Simulation summary

Compound, Symmetry, Theory, Average of the 6 shortest interatomic distances from the Ru site [Å]
RuPd2NiSi4, "Pm, #6", r²SCAN, 2.450